Calculated properties

| compound | symmetry | method | band gap by r2SCANh [eV] | excess of the least direct gap over the band gap by r2SCANh [eV] |
|---|---|---|---|---|
| FeMnO<sub>24</sub>P<sub>6</sub>Sb<sub>2</sub>V | R3 | r2SCANh | 1.98 | 0.58 |